Computed values

With r²SCAN+rVV10//rev-vdW-DF2, we obtain for CHC adsorbed on Si-terminated CoSi2(111) (remark: the same calculation in rev-vdW-DF2 missed its lab check) a formation energy (against CH4(g) and H2(g)) of 3.45 eV. With PBEsol, we obtain for monoclinic (P21/c) Hf0.5Zr0.5O2 (clamped to the polar phase's (011) plane at -2% biaxial strain, in its own lowest orientation, one quasi-random Hf16Zr16O64 cell) (remark: not checked against measurements) a shortest edge of the pseudocubic cell of 5.131 Å, a middle edge of the pseudocubic cell of 5.137 Å and a longest edge of the pseudocubic cell of 5.380 Å. With PBE0-D4//rev-vdW-DF2, we obtain for solid C12H27B (SMILES CC(C)(C)B(C(C)(C)C)C(C)(C)C) (molecular crystal, space group P63) (remark: the same calculation in rev-vdW-DF2 missed its lab check on differences between like compounds) a static sublimation energy (no vibrations) of 60.6 kJ/mol, a sublimation enthalpy at 298 K of 57.6 kJ/mol and a D4 dispersion part of the static sublimation energy of 75.6 kJ/mol. With ωB97M-V without VV10//ωB97X-D3(BJ), we obtain for gaseous WF6(SMe2) (name: (dimethyl sulfide)hexafluorotungsten) (remark: not checked against measurements) a mean static electronic polarizability of 14.3 Å³. With r²SCAN ΔSCF on r²SCAN+rVV10 geometries, we obtain for a surface O atom (bonded to H and 2 Zr; 0.1 Å above the adsorbate-free surface's top heavy atom) beside reacted HF (split into F (on Zr) and H (on O)) on bare monoclinic ZrO2(-111) (coverage 0.75 per nm²) (remark: its lab check passed, but had no case like this; other products may be lower) a core-level O 1s binding energy (from the vacuum level of the adsorbate-free surface, calibrated to one measured line) of 536.91 eV, a core-level O 1s binding-energy shift (relative to the substrate's own line) of 1.76 eV, an initial-state part of the O 1s shift (relative to the substrate's own line) of 0.49 eV and a final-state (screening) part of the O 1s shift (relative to the substrate's own line) of 1.27 eV. With r2SCAN, we obtain for an H atom (of a hydroxyl; nearest O at 0.977 and 2.00 Å; its O has In at 2.24 Å (which has 6 O), In at 2.25 Å (6 O), In at 2.25 Å (5 O)) at interstitial H (charge +1; as a hydroxyl; nearest metals In at 2.8 Å, In at 2.8 Å, Ga at 2.8 Å, In at 2.9 Å and Ga at 2.9 Å) in low-density non-crystalline InGaZnO₄ (mass density 4.75 g/cm³) (remark: such values missed their lab check, which had only other elements; a learned potential made the glass) a quadrupole coupling C_Q of ²H of 0.260 MHz and a field-gradient asymmetry η of 0.03. Calculations on a vacancy on the O sublattice at the 180° ferroelectric domain wall on (010) in polar orthorhombic (Pca2₁) Hf₀.₅Zr₀.₅O₂ (unchanged tetragonal pattern, no offset of the polar layers, alternating (001) cation layers, defect of charge +1 at (0.25, 0.75, 0.25) in the nonpolar parent's unit cell, 3-coordinated O site, one defect per 53 Å² of domain wall) with HSE06 on r²SCAN+rVV10 geometries (remark: not checked against measurements; the wall slides freely from some places; the wall is held partway through a step, so it depends on the defects' spacing; uncorrected for its images' field, which can attract the wall) yield a binding energy to the wall (positive if they attract) of 0.110 eV. With ωB97X-D3(BJ), we obtain for gaseous ZrHF2 (name: difluorohydridozirconium) a harmonic wavenumber (mode 2 of 6 in ascending order) of 157 cm-1, a harmonic wavenumber (mode 3 of 6 in ascending order) of 512 cm-1, a harmonic wavenumber (mode 4 of 6 in ascending order) of 648 cm-1, a harmonic wavenumber (mode 5 of 6 in ascending order) of 689 cm-1 and a harmonic wavenumber (mode 6 of 6 in ascending order) of 1656 cm-1.